Calculated properties

[DFT (LDA)] TiTa2Si2 (P4/mbm, No. 127): calculated band gap = 0.0 eV
[DFT-PBEsol] CoFe3Ni4 (P4/mmm, No. 123): density of states within about 0.2 eV of the Fermi level = 0.758 states/eV per atom, spin polarisation near the Fermi level = -45.11 %, largest spin moment on one atom = 2.508 μB
[MS1] ordered CdS0.75Se0.25 (Pc, No. 7): calculated band gap = 1.4 eV
[DFT (r2SCAN)] ScRh4In3 (R-3m, No. 166), +6.75% [1-100]/[0001] shear strain: mean distance to the nearest neighbour = 2.737 Å, shortest distance from In to its first shell of neighbours = 2.731 Å, longest distance from In to its first shell of neighbours = 2.854 Å
[MACE-MPA-0 (machine-learned potential)] La3In2Ga (P-3m1, No. 164), +1.6% biaxial strain in (11-20), no Poisson relaxation: energy relative to the unstrained cell = 4.989 meV/atom, mean in-plane stress, positive in tension = 1.610 GPa
[MS-B86bl] molybdenum(VI) oxide-II, -1.5% biaxial strain in (001), no Poisson relaxation: median energy of the optical transitions = 5.633 eV
[DFT (LDA)] MnRh5 (Cmmm): calculated band gap = 0.0 eV
[DFT-PBEsol] Zr2N2O (I4/mmm, No. 139), +2% equibiaxial strain in (100): energy relative to the unstrained cell = 7.810 meV/atom, mean in-plane stress, positive in tension = 3.725 GPa